Fe2Co5Ni (P4/mmm) was studied in DFT (LDA), where its average DOS within approximately ±0.2 eV of the Fermi level equals 1.299 states/eV per atom, its spin polarisation near the Fermi level equals -41.33 % and its largest local magnetic moment (spin contribution) equals 2.235 μB.
Within AM05, trigonal LiMgGa2Ge2 (P3m1, No. 156) is found to have a heat of formation of -0.2 eV per atom.
Within DFT (PBEsol), rhombohedral TiBiFe2O6 (R3, No. 146) ((0001) in-plane biaxial strain of -2%) is found to have a strain perpendicular to the (0001) plane of 2.614 %.
An atomically thin sheet of ordered In0.5Ga0.5S0.5Se0.5 (under an in-plane biaxial strain of +1.5%) was studied in DFT (LDA), where its calculated band gap E_g equals 1.3 eV.
Within DFT (LDA), monoclinic ordered HfS0.25Se1.25Te0.5 (Pm, No. 6) is found to have an average DOS within approximately ±0.4 eV of the Fermi level of 0.408 states/eV per atom.
orthorhombic TaSbO5 (Cmmm, No. 65) was studied in optB86b-vdW (remark: doubtful: the gap is so narrow that the bands may be crossed or inverted), where its calculated min. direct gap equals 0.137 eV.
Within DFT (PBEsol), an atomically thin sheet of W3S4Se2 (under an in-plane biaxial strain of -1.2%) (remark: doubtful) is found to have an EA of 3.4 eV.
In experiments on SnO2 (tetragonal, P42/mnm), the band gap is 3.6 eV. trigonal SnO2 (P3_221, No. 154) was studied in PBE+D3(BJ), where its calculated min. direct gap equals 1.685 eV.